Simulation summary

Crystal, Symmetry, Method, Neel temperature [K], Mean field temperature [K], Curie Weiss temperature [K], Magnon bandwidth [meV], Fastest magnon speed [km/s], Slowest magnon speed [km/s]
Ca2Fe(BO3)2, "P-1, No. 2", r2SCAN+U, 11, 21, -20, 2.8, 1.8, 0.47